DFT results

HfZr2Bi3 [Cmcm, No. 63] by r²SCAN+rVV10 => intraband plasma frequency 2.30 eV, RMS Fermi velocity 3.07 ×10⁵ m/s, product of resistivity and mean free path 30.4 ×10⁻¹⁶ Ω m², lowest free-carrier plasma energy 2.00 eV, largest principal plasma frequency 2.62 eV, resistivity scaling figure of merit ρλ for the best axis 23.9 ×10⁻¹⁶ Ω m²
Sc2Pd12Ge7 [P-6, No. 174] by r²SCAN => intraband plasma frequency 2.32 eV, RMS Fermi velocity 3.39 ×10⁵ m/s, product of resistivity and mean free path 32.7 ×10⁻¹⁶ Ω m², lowest free-carrier plasma energy 2.16 eV, largest principal plasma frequency 2.61 eV, resistivity scaling figure of merit ρλ for the best axis 28.3 ×10⁻¹⁶ Ω m²
Ba2Cu3Au [Fmmm, No. 69] by r²SCAN => intraband plasma frequency 3.67 eV, RMS Fermi velocity 5.92 ×10⁵ m/s, product of resistivity and mean free path 23.0 ×10⁻¹⁶ Ω m², lowest free-carrier plasma energy 3.30 eV, largest principal plasma frequency 3.97 eV, resistivity scaling figure of merit ρλ for the best axis 20.6 ×10⁻¹⁶ Ω m²
ZnSc5S8 [F-43m] by r²SCAN => intraband plasma frequency 2.05 eV, RMS Fermi velocity 3.41 ×10⁵ m/s, product of resistivity and mean free path 40.2 ×10⁻¹⁶ Ω m²